gaseous InCl2(NH2), name: amidodichloroindium by binary-encounter-Bethe (BEB) theory on Hartree-Fock orbitals with an ωB97M-V threshold (remark: not checked against measurements) => total electron-impact ionization cross section at 100 eV 11.9 Å², total electron-impact ionization cross section at 200 eV 9.59 Å², total electron-impact ionization cross section at 500 eV 5.77 Å², total electron-impact ionization cross section at 1000 eV 3.55 Å²
amorphous SiO2 surface bearing 4.1 OH groups per nm², Mo(CO)6 adsorbed on a full inhibitor layer of (dimethylamino)trimethylsilane (bound by SiMe3(NMe2) + H* → SiC3H9* + C2H7N; 2.8 per nm²), cell footprint 1.45 nm² by transition-state theory on rev-vdW-DF2//r2SCAN+rVV10 (remark: not checked against measurements; one patch of a glass that a learned potential made; the slab has a lower form; with estimated vibrations) => common logarithm of k_des in s⁻¹ for the molecularly adsorbed species leaving intact at 150 °C 12.3
12.3 C atoms per nm² between two hcp Ru(0001) crystals, bottom layer named first, in-plane close-packed directions parallel by r2SCAN + Landauer transport (remark: this method missed its lab check on sharp joins of pure metals; an idealized interface) => RA product 0.554 fΩ m², ⟨R⟩, average electron reflection probability 48.5 %, Landauer conductance divided by cross-sectional area 0.8746 ×10¹⁵ S/m²
clean NiSi(010) slab (Miller indices referred to the Pnma cell with b shortest), F atom (in F5W; bonded to W; F-W 1.89 Å) of reacted WF6 (split into F5W (on Si) and F (on Si)), θ = 0.89 nm⁻² by r2SCAN+rVV10 (remark: the thin slab distorts; the surface is metastable, as it has a lower form; other products may be lower) => height relative to the topmost heavy atom of the surface before adsorption 2.0 Å
fragmentation pathway [MoCl3(NH2)]⁺ → MoCl2(NH2) + [Cl]⁺ (gas phase) by ωB97M-V//ωB97X-D3(BJ) (remark: not checked against measurements) => dissociation energy D_0 8.15 eV
reaction iPr-dad* → 2 CH3CH(CH3)NCH* on Al/Co-terminated CoAl(110), iPr-dad: 1,4-diisopropyl-1,4-diazabutadiene by rev-vdW-DF2 (remark: this method missed its lab check) => reaction barrier measured from the adsorbed reactant 0.33 eV, ETS relative to the gas-phase reactant -2.90 eV
P21/c-phase HfO2 with 6.25% of the cation sites taken by Y and 3.12% of the anion sites taken by F, zero external stress, random alloy modelled by one Hf30Y2O62F2 SQS by DFT (PBEsol) => mean static relative permittivity at constant strain 17.9, smallest eigenvalue of the static εr tensor at zero strain change 14.9, second-largest principal static permittivity at constant strain 18.6, largest eigenvalue of the static dielectric tensor at fixed strain 20.2
6-atom Au nanocluster on adsorbate-free beta-Si3N4(0001), lowest-energy structure found, unreacted with the surface by HSE06+D3(BJ)//r2SCAN+rVV10 (remark: the same calculation in r2SCAN+rVV10 missed its lab check; the surface is metastable, as it has a lower form) => energy gain per atom on clustering of isolated adatoms (positive if clustering is favorable) 0.62 eV, E_bind per atom, free-atom reference (positive = stable) 3.13 eV, reaction energy for dissociation into adsorbed fragments of 4 and 2 atoms 0.30 eV
SiH2F2 adsorbed on the Mo (111) facet by detailed balance with unit sticking on RPBE//rev-vdW-DF2 (remark: the same calculation in rev-vdW-DF2 missed its lab check on binding energies; some starts fell apart, so it may be short-lived) => log10 of the desorption rate constant in s⁻¹ at 200 °C 7.4, log10 of the desorption rate constant in s⁻¹ at 300 °C 8.9, log10 of the desorption rate constant in s⁻¹ at 400 °C 10.0
Re3N (P-6m2) by RPBE + Boltzmann transport (remark: the same calculation in r2SCAN missed its lab check) => phonon-limited electrical resistivity along a at 373 K 24.0 μΩ·cm, phonon-limited electrical resistivity along c at 373 K 15.1 μΩ·cm, orientationally averaged phonon-limited resistivity at 373 K 20.1 μΩ·cm
tetragonal W2N (I4_1/amd), after r2SCAN structural relaxation by r2SCAN meta-GGA (remark: the lattice has imaginary phonons at 295 K in one or more functionals) => ballistic conductance per unit area across the (001) plane 0.730 ×10¹⁵ S/m², ballistic conductance per unit area across the (100) plane 0.881 ×10¹⁵ S/m², ballistic conductance per unit area across the (110) plane 0.875 ×10¹⁵ S/m², ballistic conductance per unit area across the (101) plane 0.871 ×10¹⁵ S/m², ballistic conductance per unit area across the (111) plane 0.875 ×10¹⁵ S/m²
the gas-phase dissociation Ti(MeCp)F3⁻ → TiF3 + MeCp⁻ by ωB97M-V//ωB97X-D3(BJ) (remark: not checked against measurements) => dissociation energy D_0 2.72 eV